DFT results

Compound	Symmetry	Functional	Density ρ [g/cm^3]	⟨dNN⟩ [Å]	Lattice parameter a [Å]	Cell length c [Å]	Mean distance d_avg of the 2 nearest atoms from the Hg site [Å]
rhombohedral francium mercury phosphide Fr4HgP2	R-3m	r2SCAN	5.773	3.135	6.330	28.72	2.399